Simulation summary

Calculations on I-42d CuInS2(110) on P-4m2 AlInP2(112) [zincblende (110)], fit 2 with HSE06 hybrid DFT (remark: not checked against measurements) yield a VBO (CuInS<sub>2</sub> relative to AlInP<sub>2</sub>) of 0.11 eV and a CBO (CuInS<sub>2</sub> relative to AlInP<sub>2</sub>) of -0.88 eV.